DFT results

Calculations on Si<sub>0.53</sub>B<sub>0.28</sub>Na<sub>0.14</sub>Ti<sub>0.05</sub>O<sub>1.65</sub> glass with r2SCAN with HSE06's shift (remark: a learned potential made the glass) yield a refractive index at 633 nm of 1.493.

With r2SCAN with HSE06's shift, we obtain for GaZnInO<sub>x</sub> glass (Ga:Zn:In = 45:36:19) (remark: a learned potential made the glass) a refractive index at 633 nm of 2.003.

Calculations on In<sub>0.47</sub>Ga<sub>0.25</sub>Sn<sub>0.2</sub>Al<sub>0.08</sub>O<sub>1.6</sub> glass with r2SCAN with HSE06's shift (remark: a learned potential made the glass) yield a refractive index at 633 nm of 2.024.

With r2SCAN with HSE06's shift, we obtain for amorphous In82Sn18 oxide (remark: a learned potential made the glass) a refractive index at 633 nm of 2.130.

Calculations on ZnGaInO<sub>x</sub> glass (Zn:Ga:In = 60:28:12) with r2SCAN with HSE06's shift (remark: a learned potential made the glass) yield a refractive index at 633 nm of 2.023.

With r2SCAN with HSE06's shift, we obtain for Ga<sub>0.49</sub>Al<sub>0.29</sub>In<sub>0.22</sub>O<sub>x</sub> glass (remark: a learned potential made the glass) a refractive index at 633 nm of 1.881.

With r2SCAN with HSE06's shift, we obtain for silicon lanthanum yttrium oxynitride glass (Si<sub>0.57</sub>La<sub>0.32</sub>Y<sub>0.11</sub>O<sub>1.32</sub>N<sub>0.31</sub>) (remark: a learned potential made the glass) a refractive index at 633 nm of 1.859.

Calculations on ZnInO<sub>x</sub> glass (Zn:In = 61:39) with r2SCAN with HSE06's shift (remark: a learned potential made the glass) yield a refractive index at 633 nm of 2.184.

With r2SCAN with HSE06's shift, we obtain for Sn<sub>0.65</sub>Zn<sub>0.23</sub>Ga<sub>0.12</sub>O<sub>1.71</sub> glass (remark: a learned potential made the glass) a refractive index at 633 nm of 2.049.

Calculations on Ga<sub>0.52</sub>Sn<sub>0.29</sub>Si<sub>0.19</sub>O<sub>1.74</sub> glass with r2SCAN with HSE06's shift (remark: a learned potential made the glass) yield a refractive index at 633 nm of 1.851.

With r2SCAN with HSE06's shift, we obtain for silicon-hydrogen glass (74 at.% Si and 26 at.% H, 1.941 g/cm3) (remark: a learned potential made the glass; this method failed a lab check: refractive index) a refractive index at 633 nm of 3.524.

Calculations on amorphous In59Hf24Si17 oxide with r2SCAN with HSE06's shift (remark: a learned potential made the glass) yield a refractive index at 633 nm of 1.981.